Calculations on the Fe interstitial in aluminium nitride (charge +3, 1 unpaired electron) with PBEsol yield a minimum principal value of the onsite force-constant tensor Φ_ii of the iron atom of 19.2 eV/Å², an intermediate principal on-site spring constant k_mid of iron of 27.3 eV/Å² and a largest eigenvalue of the on-site force-constant matrix of Fe of 27.3 eV/Å².